DFT results

non-crystalline SiO$_{2}$ with 4.1 surface OH groups per square nanometer, reaction C2H6ClSi* + H2 → C2H7ClSi + H* at a full inhibitor layer of dichlorodimethylsilane (bound by SiMe2Cl2 + H* → SiC2H6Cl* + HCl; 2.8 per nm²), 1.45 nm² cell by r2SCAN+rVV10 (remark: one patch of a glass that a learned potential made; the slab has a lower form) => length of the new H-O bond in the product 0.97 angstrom
β-Si3N4(0001) with 6.0 OH and 6.0 NH per nm², carrying the product of O-H* + Mo(C6H6)2 → O-Mo(C6H6)(C6H6·H)*, reaction Mo(C6H6)(C6H6·H)* + H2 → MoH(C6H6)(C6H6·H)* + H* (with that H on an atom that held the fragment), 1.50 nm² cell by r2SCAN+rVV10 (remark: a product has no bond to the surface, and might desorb; other bonds change too; the slab has a lower form) => length of the new H-O bond in the product 0.99 angstrom, length of the new Mo-H bond in the product 1.72 angstrom